Computed values

- K2Hg2SbAs (P3m1): r2SCAN+rVV10 computed band gap with spin-orbit coupling 0.00 eV
- La<sub>4</sub>GaBiN (Cmcm, orthorhombic): r2SCAN+rVV10 computed band gap with spin-orbit coupling 0.00 eV
- Hf<sub>4</sub>GePN<sub>2</sub> (P-6m2, hexagonal): r2SCAN meta-GGA computed band gap with spin-orbit coupling 0.00 eV
- Sm<sub>3</sub>Ir (Pnma, orthorhombic): r2SCAN meta-GGA (remark: 4f levels left out) computed band gap with spin-orbit coupling 0.00 eV